| formula | case | functional | remark | infrared intensity per cell for polarization perpendicular to the surface [km/mol] |
|---|---|---|---|---|
| Si(100)-(2×1) with the dangling bond of each dimer atom saturated by H | band of the bend of SiH bonded to three Si (6 modes per cell) at the reacting site before the step Si-H* + Hf(NEtMe)4 → Si-Hf(NEtMe)3* + HNEtMe, 1.2 nm² supercell | GGA-PBEsol | not checked against measurements | 0.6 |
| α-cristobalite SiO2(101) slab bearing 4.9 single silanols (≡Si-OH) per square nanometer of surface | band of the O-H stretch of OH bonded to Si (2 modes per cell) at the reacting site before the step O-H* + SiH2I2 → O-SiH2I* + HI, 1.6 nm² supercell | GGA-PBEsol | not checked against measurements | 3.4 |